Simulation summary

| formula | space group | case | theory | remark | result |
|---|---|---|---|---|---|
| TiV$_2$Ir | #216 | - | SevenNet-0 (machine-learned potential) | - | lowest optical phonon at the zone centre (negative if imaginary) 91.37 cm⁻¹ |
| O6RuScSr2 | Fm-3m | - | rSCAN | not the ground state | net moment 0.30 μB/atom |
| L12 NbRu$_3$ | - | (111) biaxial strain, ε$_∥$ = -2.4%, ε$_⊥$ = 0 | DFT (r2SCAN) | - | mean distance to the nearest neighbour 2.672 Å; shortest distance from Nb to its first shell of neighbours 2.672 Å; longest distance from Nb to its first shell of neighbours 2.716 Å |
| SrBi$_2$Al$_2$O$_7$ | #155 | - | DD-r²SCANH | - | calculated smallest direct gap 6.008 eV |